Compound; System; Theory; Remark; Forward barrier from the adsorbed state [eV]; E(TS) − E(separated reactants) [eV]; Reverse barrier from the adsorbed products [eV]
α-cristobalite SiO₂(101) with 4.9 NH₂ per 100 Å²; etch step (*O)3SiF + HF(g) + HF(g) → (*O)2SiF2 + *OH + HF(g) (HF breaking the Si-O back bond, with a second HF as the proton's relay), 1.63 nm² cell; HSE06-D3(BJ)//r2SCAN+rVV10; "r2SCAN+rVV10 missed its lab check on barriers; the surface is metastable, as it has a lower form"; 1.49; 0.24; 0.49